{"compound": "cubic Lu2Sc6N7", "space_group": "Fm-3m", "method": "r2SCAN", "E_form [eV atom⁻¹]": -1.98}
{"compound": "tetragonal ordered GaSb0.75As0.25", "space_group": "I-42m", "method": "r2SCAN+rVV10", "E_form [eV atom⁻¹]": -0.25}
{"compound": "rhombohedral Nd6Mg20In3", "space_group": "R-3m", "method": "r2SCAN", "E_form [eV atom⁻¹]": -0.20}
{"compound": "tetragonal Tl4Al6SiO13", "space_group": "I-4c2", "method": "r2SCAN", "E_form [eV atom⁻¹]": -2.59}